Calculated properties

crystal & symmetry & functional & theoretical VBM–CBM gap [eV] \\
\hline
Ba$_3$SrTa$_2$O$_9$ & P6$_3$/m & DFT (r2SCAN) & 4.67 \\